Computed values

| crystal | space group | method | calculated E_g [eV] |
|---|---|---|---|
| Zr2Pt2N | P-3m1 | r²SCAN | 0.00 |
| La₄MgNi | F4̄3m, no. 216 | r²SCAN | 0.00 |
| Rb4Nb4SbO6(B2O5)3(BO3) | P1 | HSE | 4.48 |
| BeGeAsP | Cc, no. 9 | r²SCAN | 0.97 |